First-principles data

RPBE//rev-vdW-DF2 run on MoO₂(CH₃)F* dissociation into MoO₂F* and CH₃* on Mo(110) (remark: this method puts whole depositions too far uphill) finished: energy of reaction with all species adsorbed separately = -0.61 eV
rev-vdW-DF2//r2SCAN+rVV10 run on clean (0001) surface of ruthenium, reaction OctSH → C8H17S* + H* (by S-H scission; OctSH = 1-octanethiol), 1.57 nm² surface unit cell (remark: not checked against measurements) finished: reaction energy before product desorption, relative to the separated reactants, with the surface annealed = -3.48 eV